{"compound": "C9H9NNaO7PS", "space_group": "P-1", "method": "r²SCAN+rVV10", "electron mass within layers [m_e]": 12, "electron density of states mass [m_e]": 4.8, "effective density of conduction states at 300 K [per cm³]": 2.6e+20, "distance to the next conduction band [eV]": 0.23, "hole mass [m_e]": 2.7, "hole mass within layers [m_e]": 1.9}
{"compound": "SbSeS5", "space_group": "P1", "method": "r²SCAN+rVV10", "electron mass within layers [m_e]": 0.83, "electron density of states mass [m_e]": 2.0, "effective density of conduction states at 300 K [per cm³]": 7.3e+19, "distance to the next conduction band [eV]": 0.34, "hole mass [m_e]": 3.0, "hole mass within layers [m_e]": 2.8}